Simulation summary

Si on In's site next to a vacancy of In in zinc-blende InP (F-43m) (charge -1, spin 1/2, about C1 symmetry, nucleus: P with 3 In at 2.51 to 2.53 Å, 3.95 Å from the atom with the most spin) was studied in HSE (remark: the isotropic part lacks core polarization), where its isotropic ³¹P hyperfine coupling a equals 69.4 MHz and its axial ³¹P hyperfine coupling b (A∥ = a + 2b) equals 8.13 MHz. the reaction Ta((CH3)3CN)(HN(CH3)2)(NH)* → Ta((CH3)3CN)(NH)* + HN(CH3)2* on N-terminated ε-TaN(10-11) was studied in RPBE//rev-vdW-DF2 (remark: the saddle is mainly another motion than the bond's breaking), where its activation barrier from the adsorbed reactant equals 1.22 eV. The band of the C-C stretch of CH bonded to two C and Co (the lower in wavenumber of 2 such; one mode per cell) at the reacting site after the step CoCp(CO)2 → Co(C5H5)(CO)* + CO* on clean Ru(0001) surface (computational cell 1.0 nm² in area) was studied in GGA-PBEsol (remark: the product may have lower forms), where its mean length of the stretching bonds equals 1.430 Å. interstitially incorporated Ir in amorphous ZnSnO$_3$ (ε$_F$ = E$_g$/2, referenced to the VBM) was studied in PBEsol on r2SCAN geometries (remark: not checked against measurements; a learned potential made the glass; an electronic state is unsure), where its most stable charge state equals 3 e. Within r²SCAN, Ni-for-Ru substitution at the Σ7 (321)[$\bar{1}$11] STGB of CsCl-type RuAl (solute on the Ru site 1.2 Å away from the interface plane, boundary area of 1.00 nm² per solute atom) (remark: not checked against measurements) is found to have a segregation energy from a substitutional site in bulk RuAl (negative if bound) of 0.11 eV. H$_2$* → 2 H* on Al-terminated Al$_3$Ti(110) with 17.1 Al atoms per nm² preadsorbed (slab area 1.4 × 10⁻¹⁴ cm² per cell) was studied in r2SCAN+rVV10//rev-vdW-DF2 (remark: the same calculation in rev-vdW-DF2 missed its lab check on clean surfaces' barriers; DFT didn't follow the whole path), where its activation barrier from the adsorbed reactant equals 1.06 eV, its reverse activation barrier from the separately adsorbed products equals 1.07 eV and its energy of the transition state relative to the gas-phase reactant equals 1.02 eV. the reaction AlH3(N(CH3)3)* → AlH3* + N(CH3)3* on Al-terminated γ-TiAl(110) precovered with 6.6 I per nm² (1.37 nm² cell) was studied in harmonic transition-state theory on RPBE//rev-vdW-DF2 (remark: the layer rearranges into a higher form than its reference, and a lower one may exist; it may split as it lands; the surface itself rearranges; may include a further rebuilding of the surface; no saddle, and the path may rise further; may be too fast, as any rise to the separated fragments isn't counted; the reactant is unbound in this method, so this means little), where its log10 of the forward rate constant in s⁻¹ (200 °C) equals 8.7, its log10 of the forward rate constant in s⁻¹ (300 °C) equals 9.6 and its log10 of the forward rate constant in s⁻¹ (400 °C) equals 10.3. Within LAK on r2SCAN geometries, an O atom (bonded to 2 In and 2 Zn; 3.09 Å from the defect) at an O vacancy holding one H (charge -1; as H on metal; the missing O was bonded to 5 Zn; nearest metals Zn at 1.8 Å, Zn at 1.9 Å, Zn at 2.1 Å, Zn at 2.2 Å and Zn at 2.3 Å) in amorphous InZnO_x (In/Zn = 1/2) (remark: such values missed their lab check; a learned potential made the glass; it may ionize in a larger cell; metals trap two of the electrons, and in HSE06 such forms are almost never as stable as charge +1) is found to have a quadrupole coupling C_Q of ¹⁷O of -1.87 MHz. Within r²SCAN, an In atom (bonded to 6 O at 2.10 to 2.33 Å) in amorphous mixed oxide of indium, gallium and zinc in the atomic proportions 3:1:1 (melt-quench model no. 8, without defects) (remark: such values missed their lab check, which had only other elements; a learned potential made the glass; the sign means little, as η is near 1) is found to have a quadrupole coupling C_Q of ¹¹⁵In of -230 MHz and a field-gradient asymmetry η of 0.95. Within r2SCAN on HSE06 geometries, the Tc$_\text{Al}$ defect in sapphire (Al$_2$O$_3$) (charge 0, spin 1, about C1 symmetry, nucleus: Al with 6 O at 1.85 to 1.96 Å, 2.84 Å from the atom with the most spin) (remark: the isotropic part lacks core polarization) is found to have an isotropic ²⁷Al hyperfine coupling a of 5.83 MHz and an axial ²⁷Al hyperfine coupling b (A∥ = a + 2b) of 0.77 MHz. tetragonal (P42/nmc) HfO2 with Mg on 3.12% of the cation sites and Ta on 6.25% of the cation sites (stress-free, one quasi-random Hf29Ta2MgO64 cell) was studied in r2SCAN+rVV10 (remark: not checked against measurements; the tetragonal cell is distorted, and is tetragonal only on average; the cell is held, and may deform if free), where its mean optical permittivity equals 4.76. Within r²SCAN, Mo Σ7 (321)[$\bar{1}$11] symmetric tilt GB (bcc) containing La (solute on the Mo site 0.8 Å away from the interface plane, boundary area of 0.93 nm² per solute atom) (remark: this method missed its lab check) is found to have a segregation energy from a substitutional site in bulk Mo (negative if bound) of -1.34 eV. Within optB86b-vdW, a parallel bilayer of WS2 sliding from AbA BcB to AbA CaC stacking (under a vertical pressure of 0.5 GPa, sites lettered from the bottom, anions in capitals) (remark: not checked against measurements) is found to have a peak interlayer shear stress of 557 MPa. the water-solvated [Ga(NO$_3$)$_3$(H$_2$O)$_3$] complex (octahedral, singlet, ligand bound by 3 O; ligand, in any protonation state: nitrate) was studied in ωB97M-V/SMD//B3LYP-D4 with no outer waters, where its HOMO energy equals -10.950 eV, its LUMO energy (may be a diffuse state) equals 0.357 eV, its continuum solvation energy equals -150.6 kJ/mol and its dipole moment equals 12.73 D. A nearest-neighbor Be$_\text{Si}$–Mg$_\text{Si}$ pair in 4H-SiC (ground-state structure at each charge state q) was studied in r²SCAN (remark: the spin is unsure; not checked against measurements), where its lowest principal value of the elastic dipole (positive if it expands the crystal) (charge -2, Fermi level at the valence band top) equals -4.9 eV, its middle principal value of the elastic dipole (positive if it expands the crystal) (charge -2, Fermi level at the valence band top) equals 11.4 eV and its highest principal value of the elastic dipole (positive if it expands the crystal) (charge -2, Fermi level at the valence band top) equals 19.8 eV. A nearest-neighbor Ca$_\text{Hf}$–S$_\text{O}$ pair in monoclinic HfO$_2$ (charge -2, on the O site with 3 Hf at 2.04 to 2.14 Å, atom: Hf with 6 O at 2.06 to 2.22 Å and 1 S at 2.40 Å, 2.4 Å from the defect) was studied in HSE06 ΔSCF on r2SCAN geometries (remark: such values missed their lab check, which had only other elements; the frozen core may make Hf's shifts 10 to 20% too large), where its core-level Hf 4f binding-energy shift (relative to the perfect crystal) equals -0.69 eV. Within r²SCAN, an O atom (bonded to 2 In and 2 Zn; 3.02 Å from the defect) at an O vacancy holding one H (charge +1; as H on metal; the missing O was bonded to 4 Zn; nearest metals Zn at 1.9 Å, Zn at 2.0 Å, Zn at 2.1 Å, Zn at 2.1 Å and Zn at 3.5 Å) in amorphous InZnO_x (In/Zn = 1/5) (remark: not checked against measurements; a learned potential made the glass; without the cell's charged background, about 0.2 eV higher per unit of positive charge; with the core hole its sign may differ) is found to have an initial-state O 1s binding-energy shift (relative to its element's mean in the defect-free film) of 0.31 eV and an initial-state O 1s binding-energy shift (relative to the same atom without the defect) of 0.17 eV. An O atom (bonded to 3 In and 1 Ga; 2.53 Å from the defect) at an O vacancy holding one H (charge +1; as H on metal; the missing O was bonded to 1 In and 2 Ga; nearest metals Ga at 1.7 Å, In at 2.2 Å, Ga at 2.4 Å, In at 3.2 Å and Ga at 3.6 Å) in amorphous InGaO_x (In/Ga = 1/2) was studied in r²SCAN (remark: such values missed their lab check; a learned potential made the glass), where its quadrupole coupling C_Q of ¹⁷O equals 4.04 MHz and its field-gradient asymmetry η equals 0.72. Within DD-RSH-CAM, the Pt$_\text{i}$ defect in hafnium zirconium oxide HfZrO$_4$ (P2$_1$, monoclinic) (chemically ordered alloy) (remark: a lower state may be missing; spin-orbit coupling matters here, and is left out; less sure for a partly filled d or f shell; the guest may have taken a host atom's site; this method missed its lab check) is found to have a transition level above valence band (0/-2) of 4.51 eV, a transition level below conduction band (0/-2) of 2.21 eV, a transition level above valence band (-2/-4) of 5.73 eV and a transition level below conduction band (-2/-4) of 0.99 eV. A surface Al atom (bonded to 8 Al, and to N of the adsorbate; 0.1 Å above the adsorbate-free surface's top heavy atom; one of 2 alike) beside intact adsorbed NO on clean Al(111) surface (at a coverage of 0.91/nm²) was studied in r2SCAN on r2SCAN+rVV10 geometries (remark: at best metastable, as a reacted form is lower), where its Bader charge of Al (ground state) equals 0.80 e and its Bader charge of Al (with the core hole, counting its charge) equals -0.42 e. Within PBEsol (partly with r2SCAN force constants) + T-matrix, a vacancy on B's site in c-BP (net charge -3 e) (remark: not checked against measurements; from a small supercell, whose images affect the defect strongly; a lower structure may have been missed; this charge state may not be the stable one) is found to have a lowest resonant phonon-scattering frequency (sharp or broad, from the scattering phase shifts) of 6.4 THz. Within CCSD(T)//ωB97X-D3(BJ), the gas-phase ion-pair formation e⁻ + TiF4(NCMe) → TiF4⁻ + MeCN⁺ + e⁻ (NCMe: acetonitrile) (remark: not checked against measurements; some of this molecule's thresholds have a large triples correction) is found to have a thermochemical threshold energy at 0 K of 11.07 eV. An ordered monolayer of the thiol C12H26S (R-SH → RS* + ½ H2, R = dodecyl) on uncoated ZrN(100) substrate (coverage 4.77 molecules nm⁻², 1 per surface cell) was studied in r2SCAN+rVV10 on rev-vdW-DF2 geometries (remark: this kind of calculation missed its lab check; such changes were mostly too negative), where its change in work function on coating equals 1.05 eV. Within r2SCAN+rVV10, Ga-doped antipolar orthorhombic Pbca Hf$_{0.5}$Zr$_{0.5}$O$_2$ with 12.5% Ga on the cation sites and 3.12% charge-compensating O vacancies on the O sites (polar-phase (111) in-plane lattice, ε$_∥$ = 0%, this phase in its lowest-energy epitaxial orientation, single quasirandom Hf$_{14}$Zr$_{14}$Ga$_4$O$_{62}$ supercell) is found to have an effective coordination number of Ga of 5.6, a mean bond length of Ga of 2.019 Å, an effective coordination number of Hf of 6.5, a mean bond length of Hf of 2.120 Å, an effective coordination number of Zr of 6.7 and a mean bond length of Zr of 2.148 Å. the B-O bond-breaking reaction in wet etching of borosilicate glass (modeled as a B(OH)F-OSi(OH)$_3$ cluster) by aqueous H$_2$PO$_4$⁻ (3 additional explicit water molecules, 1 M etchant, associative mechanism) was studied in LC-ωPBE-D3(BJ)/SMD//B3LYP-D4 (remark: this method missed its lab check), where its Gibbs energy barrier at 25 °C (largest rise from the reactants or any minimum reached first) equals 46.7 kJ/mol and its log10 of the Eyring rate per bond in s⁻¹ (25 °C, 1 mol/L of etchant) equals 4.6. Within r²SCAN, an O atom (bonded to 3 In and 1 Zn; 3.73 Å from the defect) at interstitial H (charge -1; as a hydroxyl; nearest metals Ga at 2.5 Å, Ga at 2.5 Å, In at 2.6 Å, In at 2.7 Å and In at 2.8 Å) in amorphous mixed oxide of indium, gallium and zinc in the atomic proportions 4:1:1 (remark: such values missed their lab check; a learned potential made the glass; the structure isn't a minimum in HSE06; metals trap two of the electrons, and in HSE06 such forms are almost never as stable as charge +1) is found to have a quadrupole coupling C_Q of ¹⁷O of 1.70 MHz and a field-gradient asymmetry η of 0.51. Interstitial Al in BN (F-43m) (charge +1) was studied in r²SCAN, where its on-site force constant of Al (softest direction) equals 33.5 eV/Å², its on-site force constant of Al (intermediate direction) equals 36.3 eV/Å² and its on-site force constant of Al (stiffest direction) equals 39.2 eV/Å². lone cadmium adatom on suspended monolayer 1H-MoSe$_2$ with one Mo vacancy and its entire first Se coordination shell of six atoms also vacant was studied in rev-vdW-DF2 on r2SCAN+rVV10 geometries (remark: the same calculation in r2SCAN+rVV10 missed its lab check; the empty opening is metastable), where its binding energy (at its deepest site, against the free atom, positive if bound) equals 3.06 eV and its energy relative to an adatom on the pristine sheet (at its deepest site) equals -2.89 eV. An O atom (bonded to 3 In at 2.08 to 2.22 Å) in amorphous mixed oxide of indium, gallium and zinc in the atomic proportions 2:1:3 (melt-quench model no. 5, without defects) was studied in r²SCAN (remark: such values missed their lab check; a learned potential made the glass), where its quadrupole coupling C_Q of ¹⁷O equals 3.50 MHz and its field-gradient asymmetry η equals 0.28. Within TASK on r2SCAN geometries, Si-doped InAlP$_2$ (P4̅m2), 6.25% Si_P, 1.4×10²¹ cm⁻³ (ordered alloy, periodic dopants in charge state q = 0, undoped lattice parameters from r2SCAN, w/o SOC) (remark: not checked against measurements) is found to have a Fermi level below the valence band edge (undoped host with as many holes in rigid bands) of 0.307 eV and a density of states at the Fermi level (undoped host with as many holes in rigid bands) of 9e+21 per eV per cm³. an antiparallel bilayer of CdI2-type ZnCl2 on HfS2 sliding from AbC AcB to AbC BaC stacking (registry given bottom first, anions in caps, strained to a shared lattice constant a) was studied in DFT-LDA (remark: not checked against measurements; the LDA lacks long-range dispersion), where its interlayer binding energy (in AbC AcB stacking) equals 8.90 meV/Å². Within r²SCAN, an ordered alloy with S on 1 of 16 Si sites in Si (Fd$\bar{3}$m, cubic) (modeled as electrically neutral Si$_{15}$S in a R3m cell) (remark: a metastable form, as the cell has a lower one with no load; good to about 1 Å³) is found to have a volume change per S atom (from the pure host) of -0.8 Å³.